First-principles data

RPBE ΔSCF on r2SCAN+rVV10 geometries run on bare Cu(111), C atom (bonded to 3 H and N; one of 6 alike) of intact adsorbed ZrCp(NMe2)3, coverage 0.67 per nm² (remark: its lab check passed, but had no case like this) finished: C 1s core-level binding energy relative to EF (calibrated against one experimental peak) = 285.49 eV
RPBE ΔSCF on r2SCAN+rVV10 geometries run on pristine tungsten (110) substrate, C atom (bonded to H and 2 C, and to W of the surface) of intact adsorbed ZrCp(NMe2)3, adsorbed at an areal density of 0.88/nm² (remark: its lab check passed, but had no case like this; partly dissociated, with a bond stretched by over 18%) finished: C 1s core-level binding energy relative to EF (calibrated against one experimental peak) = 283.95 eV
HSE06 ΔSCF on r2SCAN+rVV10 geometries run on β-Si3N4(0001) surface with 6.0 NH2 and 6.0 NH groups per nm², C atom (in C4H13N2Si; bonded to N and 3 C) of the adsorbed product of the step N-SiH2(NHtBu)* + NH2 → N-SiH(NH2)(NHtBu)* + H (earlier: SiH2(NHtBu)2 binds at N-H and loses NHtBu as tBuNH2), adsorbed at an areal density of 0.67/nm² (remark: its lab check passed, but had no case like this; the product may have lower forms) finished: C 1s BE (vs. E_vac of the adsorbate-free surface, one-point calibration to experiment) = 290.36 eV
PBEsol ΔSCF on r2SCAN+rVV10 geometries run on hydroxylated m-HfO2(-111) with 2.3 terminal OH, 2.3 bridging OH and 2.3 H2O per nm², C atom (in C9H21O3Ti; bonded to H, O and 2 C; one of 3 alike) of the adsorbed product of the step O-H* + Ti(OiPr)4 → O-Ti(OiPr)3* + iPrOH, adsorbed at an areal density of 0.76/nm² (remark: its lab check passed, but had no case like this; the product may have lower forms) finished: C 1s BE (vs. E_vac of the adsorbate-free surface, one-point calibration to experiment) = 291.06 eV
HSE06 ΔSCF on r2SCAN+rVV10 geometries run on hydroxylated anatase TiO2(001), with 4.7 terminal OH per nm², C atom (bonded to 2 H, C and Si) of intact adsorbed Si(nPr)Cl3, coverage 0.78 per nm² (remark: its lab check passed, but had no case like this; the real surface's full reconstruction is left out) finished: C 1s BE (vs. E_vac of the adsorbate-free surface, one-point calibration to experiment) = 289.59 eV
PBEsol ΔSCF on r2SCAN+rVV10 geometries run on hydroxylated SnO2(110) surface of rutile carrying 4.7 terminal plus 4.7 bridging OH per nm², C atom (in C2F3O2; bonded to 3 F and C) of the adsorbed product of the step OH* + CF3COOH → O2CCF3* + H2O, adsorbed at an areal density of 0.78/nm² (remark: its lab check passed, but had no case like this; the product may have lower forms) finished: C 1s BE (vs. E_vac of the adsorbate-free surface, one-point calibration to experiment) = 296.94 eV
HSE06 ΔSCF on r2SCAN+rVV10 geometries run on bare GaN(10-10), C atom (in C6H16NSi; bonded to H, 2 C and N; one of 2 alike) of reacted SiH3(NiPr2) (split into C6H16NSi (on Ga and N) and H (on Ga)), coverage 1.01 per nm² (remark: its lab check passed, but had no case like this; other products may be lower) finished: C 1s BE (vs. E_vac of the adsorbate-free surface, one-point calibration to experiment) = 291.47 eV
PBEsol ΔSCF on r2SCAN+rVV10 geometries run on Ir(111), with a quarter layer of O in fcc hollows (2×2), C atom (in C7H9Ru; bonded to 3 H and C) of the adsorbed product of the step Ru(EtCp)2 → Ru(EtCp)* + EtCp*, coverage 0.98 per nm² (remark: its lab check passed, but had no case like this; the product may have lower forms) finished: C 1s core-level binding energy relative to EF (calibrated against one experimental peak) = 284.65 eV
r2SCAN ΔSCF on r2SCAN+rVV10 geometries run on bare AlN(10-10), C atom (in C2H6N; bonded to 3 H and N; C-N 1.46 Å) of the adsorbed product of the step Ti(NMe2)4 → Ti(NMe2)3* + NMe2*, coverage 1.08 per nm² (remark: its lab check passed, but had no case like this; the product may have lower forms) finished: C 1s BE (vs. E_vac of the adsorbate-free surface, one-point calibration to experiment) = 289.93 eV
HSE06 ΔSCF on r2SCAN+rVV10 geometries run on α-cristobalite SiO2(101) surface with 4.9 single silanol groups per nm², C atom (in C10H10O3Y; bonded to H, 2 C and Y; C-C 1.41 to 1.42 Å, C-Y 2.61 Å; one of 7 alike) of the adsorbed product of the step O-Y(C5H5)2* + O3 → O-Y(C5H5)(C5H5O3)* (earlier: YCp3 binds at O-H and loses Cp as CpH), adsorbed at an areal density of 0.61/nm² (remark: its lab check passed, but had no case like this; the product may have lower forms) finished: C 1s BE (vs. E_vac of the adsorbate-free surface, one-point calibration to experiment) = 289.60 eV
r2SCAN ΔSCF on r2SCAN+rVV10 geometries run on clean Ge(100)-p(2×2) with buckled dimers, C atom (bonded to 3 H and N; one of 3 alike) of intact adsorbed NMe3, adsorbed at an areal density of 0.78/nm² finished: C 1s BE (vs. E_vac of the adsorbate-free surface, one-point calibration to experiment) = 290.96 eV
HSE06 ΔSCF on r2SCAN+rVV10 geometries run on bare GaAs(110), C atom (bonded to 3 H and Pt; C-Pt 2.06 Å; one of 2 alike) of intact adsorbed Pt(MeCp)Me3, coverage 0.74 per nm² (remark: its lab check passed, but had no case like this; partly dissociated, with a bond stretched by over 18%; a charge-transfer final state, so the main line may lie higher) finished: C 1s BE (vs. E_vac of the adsorbate-free surface, one-point calibration to experiment) = 288.43 eV